DD-PBE0 gives oxygen vacancy in amorphous In–Ga–Zn–O (In:Ga:Zn = 5:1:6) (162-atom supercell, sample 2, EF at the CBM, referenced to ½O₂) (remark: a learned potential made the glass; not checked against measurements; corrected for the glass's own relaxation) a lowest formation energy plus long-range migration barrier (charge +2) of 3.71 eV.

r²SCAN+rVV10 predicts that vacancy-compensated Sr-doped Pca2₁ HfO₂, Sr on 3.12% of cation sites and vacancies on 1.56% of O sites ((001)-oriented film at 0% epitaxial strain, biaxial, one Hf₃₁SrO₆₃ special quasirandom structure, uniform switching in which polar layers become spacers and vice versa) has a mean travel of the anions relative to the cations of 0.539 Å and an effective charge of an anion over its travel of -1.95 e.

PBEsol ΔSCF on r²SCAN+rVV10 geometries gives an N atom (in C4H12NO3Si; bonded to 2 C and Si; accepting an H bond from O) of the adsorbed product of the step O-SiMe2(NMe2)* + O3 → O-SiMe(NMe2)(CH2-OOOH)* (earlier: SiMe2(NMe2)2 binds at O-H and loses NMe2 as HNMe2) on α-cristobalite SiO₂(101) surface with 4.9 single silanol groups per nm² (adsorption density 0.61 nm⁻²) (remark: not checked against measurements; the product may have lower forms) a core-level N 1s binding-energy shift (relative to N bonded to 2 C and Si in gaseous SiMe2(NMe2)2) of 0.84 eV.

harmonic transition-state theory on RPBE//rev-vdW-DF2 predicts that the decomposition of chemisorbed or physisorbed NH₃ to surface-bound NH₂ and H on Co/Si-terminated CoSi₂(110) has a log10 of the forward rate constant in s⁻¹ (200 °C) of 1.1, a log10 of the forward rate constant in s⁻¹ (300 °C) of 3.0, a log10 of the forward rate constant in s⁻¹ (400 °C) of 4.4, a log10 of the backward rate constant in s⁻¹ (300 °C, per site at unit coverages) of 2.3 and a log10 of the reaction probability per collision from the gas (300 °C) of -7.5.